Computed values

## N-decorated O vacancy near the interface of amorphous Al₂O₃ on amorphous InGaZnO₄, 2.4 Å into the a-InGaZnO₄ from interface 1
HSE06 results
remark: one site in one model; a nearby site is lower; a lower state of another sort isn't counted; a lower structure may be missing; includes a wider rearrangement of the stack; its depth differs with its charge; not checked against measurements
DFT reaction energy of passivation against N₂ molecules, E_F at mid-gap in amorphous InGaZnO₄ (negative values exothermic): 1.80 eV
passivation reaction energy with NH₃ as source and 3/2 H₂ as by-product, E_F at mid-gap of amorphous InGaZnO₄ (negative if exothermic): 2.91 eV

## an O vacancy with added N near the interface of amorphous SiO2 on amorphous InGaZnO4 (model 2), 1.3 Å into the amorphous InGaZnO4 from interface 2
HISS results
remark: one site in one model; a lower structure may be missing; includes a wider rearrangement of the stack; not checked against measurements
DFT reaction energy of passivation against N₂ molecules, E_F at mid-gap in amorphous InGaZnO₄ (negative values exothermic): 1.87 eV
passivation reaction energy with NH₃ as source and 3/2 H₂ as by-product, E_F at mid-gap of amorphous InGaZnO₄ (negative if exothermic): 3.09 eV

## N-decorated O vacancy near the interface of amorphous Al₂O₃ on amorphous InGa₃Zn₂O₈, 0.7 Å into the a-Al₂O₃ from interface 1
HISS results
remark: one site in one model; a lower structure may be missing; includes a wider rearrangement of the stack; not checked against measurements
DFT reaction energy of passivation against N₂ molecules, E_F at mid-gap in amorphous InGa₃Zn₂O₈ (negative values exothermic): 3.38 eV
passivation reaction energy with NH₃ as source and 3/2 H₂ as by-product, E_F at mid-gap of amorphous InGa₃Zn₂O₈ (negative if exothermic): 4.60 eV

## an O vacancy with added N near the interface of amorphous HfO2 on amorphous InGa3Zn2O8, 2.0 Å into the amorphous HfO2 from interface 1
HSE06 results
remark: one site in one model; includes a wider rearrangement of the stack; a lower structure may be missing; not checked against measurements
DFT reaction energy of passivation against N₂ molecules, E_F at mid-gap in amorphous InGa₃Zn₂O₈ (negative values exothermic): 0.08 eV
passivation reaction energy with NH₃ as source and 3/2 H₂ as by-product, E_F at mid-gap of amorphous InGa₃Zn₂O₈ (negative if exothermic): 1.19 eV

## N-decorated O vacancy near the interface of amorphous Al₂O₃ on amorphous InGaZn₄O₇, 0.2 Å into the a-InGaZn₄O₇ from interface 2
r2SCAN results
remark: one site in one model; a lower structure may be missing; not checked against measurements
DFT reaction energy of passivation against N₂ molecules, E_F at mid-gap in amorphous InGaZn₄O₇ (negative values exothermic): 1.97 eV
passivation reaction energy with NH₃ as source and 3/2 H₂ as by-product, E_F at mid-gap of amorphous InGaZn₄O₇ (negative if exothermic): 2.96 eV

## N-decorated O vacancy near the interface of amorphous Al₂O₃ on amorphous SiO₂, 1.2 Å into the a-Al₂O₃ from interface 1
HISS results
remark: one site in one model; a nearby site is lower; a lower state of another sort isn't counted; includes a wider rearrangement of the stack; a lower structure may be missing; not checked against measurements
DFT reaction energy of passivation against N₂ molecules, E_F at mid-gap in amorphous Al₂O₃ (negative values exothermic): 0.20 eV
passivation reaction energy with NH₃ as source and 3/2 H₂ as by-product, E_F at mid-gap of amorphous Al₂O₃ (negative if exothermic): 1.42 eV

## N-decorated O vacancy near the interface of amorphous Al₂O₃ on amorphous In₃GaZn₂O₈, 0.6 Å into the a-In₃GaZn₂O₈ from interface 2
HSE06 results
remark: one site in one model; a lower structure may be missing; includes a wider rearrangement of the stack; not checked against measurements
DFT reaction energy of passivation against N₂ molecules, E_F at mid-gap in amorphous In₃GaZn₂O₈ (negative values exothermic): 1.65 eV
passivation reaction energy with NH₃ as source and 3/2 H₂ as by-product, E_F at mid-gap of amorphous In₃GaZn₂O₈ (negative if exothermic): 2.77 eV